Simulation summary

TiVCr2N4 in Pmmm was studied in PBEsol+SOC (remark: doubtful), where its net spin moment equals 0.52 Bohr magnetons per atom. Within WC, Cs4Mg2Cd2Sb3As in Fmm2 (at 2 GPa) is found to have a calculated VBM–CBM gap of 0.35 eV.